Calculated properties

* SrYO₂ (C2/m): DFT (r2SCAN) (remark: the magnetic order is undecided) largest atomic moment 0.08 μB, magnetisation 0.01 T, size of the spin polarisation at Fermi level 24 %
* Sc₂W (P4/nmm): DFT (r2SCAN) (remark: the magnetic order is undecided) largest atomic moment 0.61 μB, magnetisation 0.29 T, size of the spin polarisation at Fermi level 27 %, lead of parallel spins over the best other order 0.0 meV per magnetic atom
* ZnCo4Fe6GeO16 (Cm): r2SCAN+U largest atomic moment 3.99 μB, magnetisation 1.17 T, lead of parallel spins over the best other order -60 meV per magnetic atom
* Ca₃Y₂Bi₃ (P6₃/mcm): r2SCAN+rVV10 largest atomic moment 0.10 μB, magnetisation 0.00 T, size of the spin polarisation at Fermi level 0.00 %, lead of parallel spins over the best other order -15 meV per magnetic atom
* Cu3Mn4VTe8 (P-42m): r2SCAN+rVV10 largest atomic moment 4.09 μB, magnetisation 0.00 T, lead of parallel spins over the best other order -446 meV per magnetic atom
* Gd₂CuO₄ (I4/mmm): r2SCAN+U largest atomic moment 6.85 μB, magnetisation 0.00 T, lead of parallel spins over the best other order -59 meV per magnetic atom
* ZnNbF₆ (P4₂nm): DFT (r2SCAN) (remark: the magnetic order is undecided) largest atomic moment 0.47 μB, magnetisation 0.00 T, lead of parallel spins over the best other order 0.0 meV per magnetic atom
* MnAl4C4 (P63/mmc): DFT (r2SCAN) largest atomic moment 2.16 μB, magnetisation 0.00 T, size of the spin polarisation at Fermi level 0.00 %, lead of parallel spins over the best other order -84 meV per magnetic atom